DFT results

Li(100) grown on AuZn(110), lattice match 2 was studied in r2SCAN+rVV10, where its work of separation equals 1.95 J/m², its d_min (film–substrate) equals 2.53 Å and its contact potential difference V_CPD equals -1.83 eV. Within r2SCAN+rVV10, ScPt3(111) grown on ScRh3(111) is found to have a work of separation of 4.63 J/m², a d_min (film–substrate) of 2.76 Å and a contact potential difference V_CPD of 0.646 eV. Cu(110) grown on MnTe(10-12) was studied in r2SCAN+rVV10 (remark: this method failed a lab check: work of separation), where its work of separation equals 1.52 J/m². Within r2SCAN+rVV10, TiAl(001) grown on Sc2O3(110) (remark: this method failed a lab check: work of separation) is found to have a work of separation of 2.06 J/m². Within r2SCAN+rVV10, CuBSe2(101) grown on SiGe(110) is found to have a work of separation of 1.34 J/m², a d_min (film–substrate) of 2.22 Å and a potential step due to the interface dipole of -0.445 eV. P63/mmc BN(0001) on I4/mmm Ba4As2O(001) was studied in r2SCAN+rVV10, where its work of separation equals 0.328 J/m², its d_min (film–substrate) equals 3.24 Å and its potential step due to the interface dipole equals -0.340 eV. Within r2SCAN+rVV10, InN(10-10) grown on MgF2(101) is found to have a work of separation of 0.676 J/m², a d_min (film–substrate) of 2.16 Å and a potential step due to the interface dipole of -0.345 eV. Within r2SCAN+rVV10, CaH2(001) grown on ZnTe(110) is found to have a work of separation of 0.761 J/m², a d_min (film–substrate) of 1.69 Å and a potential step due to the interface dipole of -1.93 eV. BaO(100) grown on CaHBr(001) was studied in r2SCAN+rVV10, where its work of separation equals 0.271 J/m², its d_min (film–substrate) equals 3.59 Å and its potential step due to the interface dipole equals -0.00250 eV. Within r2SCAN+rVV10, Fmmm Cs2P3(111) on Fm-3m CaO(100), fit 2 is found to have a work of separation of 0.293 J/m², a d_min (film–substrate) of 3.15 Å and a potential step due to the interface dipole of -0.173 eV. HfN(100) grown on BaNiO3(10-10) was studied in r2SCAN+rVV10 (remark: this method failed a lab check: work of separation), where its work of separation equals 2.87 J/m². ScPtSb(110) grown on SrTiO3(110) was studied in r2SCAN+rVV10, where its work of separation equals 1.51 J/m², its d_min (film–substrate) equals 1.97 Å and its potential step due to the interface dipole equals 0.241 eV. TiN(100) grown on Si(110), lattice match 2 was studied in r2SCAN+rVV10 (remark: this method failed a lab check: work of separation), where its work of separation equals 1.47 J/m². Within r2SCAN+rVV10, TiW(111) [bcc (111)] grown on SrAgP(0001) (remark: this method failed a lab check: work of separation) is found to have a work of separation of 3.50 J/m². Within r2SCAN+rVV10, Hf5Te4(110) grown on Co2Si(001) is found to have a work of separation of 2.20 J/m², a d_min (film–substrate) of 2.55 Å and a contact potential difference V_CPD of -1.32 eV. Within r2SCAN+rVV10, Cu2SiS3(010) grown on K3AuO(110) is found to have a work of separation of 0.482 J/m², a d_min (film–substrate) of 3.19 Å and a potential step due to the interface dipole of 2.82 eV. NbAs(103) grown on NdAlO3(11-20) was studied in r2SCAN+rVV10 (remark: this method failed a lab check: work of separation), where its work of separation equals 0.874 J/m². Within r2SCAN+rVV10, Pt(100) grown on TiC(100) is found to have a work of separation of 3.61 J/m², a d_min (film–substrate) of 2.11 Å and a contact potential difference V_CPD of 1.23 eV. Within r2SCAN+rVV10, Pnma Sr2Ge(100) on R-3c ScBO3(10-11) is found to have a work of separation of 1.12 J/m², a d_min (film–substrate) of 2.45 Å and a potential step due to the interface dipole of -0.481 eV. Rh(100) grown on InAs(100) was studied in r2SCAN+rVV10 (remark: this method failed a lab check: work of separation), where its work of separation equals 3.65 J/m². InGaAs2(112) [zincblende (110)] grown on LaYO3(100) was studied in r2SCAN+rVV10, where its work of separation equals 1.36 J/m², its d_min (film–substrate) equals 1.89 Å and its potential step due to the interface dipole equals 1.29 eV. monoclinic Al2O3(100) grown on tetragonal BaTiO3(100) was studied in r2SCAN+rVV10, where its work of separation equals 1.98 J/m², its d_min (film–substrate) equals 1.96 Å and its potential step due to the interface dipole equals 0.575 eV. Fd-3m LaRh2(111) on P63/mmc Mg(0001) was studied in r2SCAN+rVV10, where its work of separation equals 2.22 J/m², its d_min (film–substrate) equals 2.66 Å and its contact potential difference V_CPD equals -0.818 eV. Pm-3m MgAg(100) on Pnma BaSi2O5(100), fit 2 was studied in r2SCAN+rVV10 (remark: this method failed a lab check: work of separation), where its work of separation equals 0.464 J/m². Within r2SCAN+rVV10, LaCd(110) grown on ScAlN2(110) [wurtzite (10-10)] (remark: this method failed a lab check: work of separation) is found to have a work of separation of 1.79 J/m². Within r2SCAN+rVV10, P42/mnm MgF2(110) on 4H SiC(10-10) is found to have a work of separation of 0.712 J/m², a d_min (film–substrate) of 1.72 Å and a potential step due to the interface dipole of -0.757 eV. Within r2SCAN+rVV10, Al(100) grown on CrI3(0001) (remark: this method failed a lab check: work of separation) is found to have a work of separation of 0.304 J/m². Within r2SCAN+rVV10, P63/mmc WS2(0001) on P-1 Ca2V2O7(001) is found to have a work of separation of 0.342 J/m², a d_min (film–substrate) of 2.80 Å and a potential step due to the interface dipole of -0.135 eV. Within r2SCAN+rVV10, SrHg(111) grown on Ru(0001) is found to have a work of separation of 2.46 J/m², a d_min (film–substrate) of 2.81 Å and a contact potential difference V_CPD of -1.98 eV. Within r2SCAN+rVV10, I4/mcm Mo5Si3(110) on I4/mmm ZrH2(112) is found to have a work of separation of 2.71 J/m², a d_min (film–substrate) of 1.98 Å and a contact potential difference V_CPD of 1.44 eV. Within r2SCAN+rVV10, BAsO4(100) grown on cubic ZnS(110) is found to have a work of separation of 0.344 J/m², a d_min (film–substrate) of 2.03 Å and a potential step due to the interface dipole of 0.674 eV. ScPt(110) grown on LaGa2(0001) was studied in r2SCAN+rVV10, where its work of separation equals 2.46 J/m², its d_min (film–substrate) equals 2.51 Å and its contact potential difference V_CPD equals -0.649 eV.